First-principles data

formula  case  functional  remark  kinetic energy of the scattered Ar [eV]  retained energy fraction of reflected Ar [%]
(100)-oriented silicon with 13.5 × 10¹⁴ fluorine atoms/cm² added to its bare p(2×2) asymmetric-dimer surface  one impact of a neutral 15 eV Ar atom, normal incidence aimed 0.72 Å from F and 1.81 Å from Si, these being 1.0 Å above and 0.2 Å below the top respectively, slab at 0 K  RPBE molecular dynamics  not checked against measurements; one trajectory, not a mean  1.20  8.0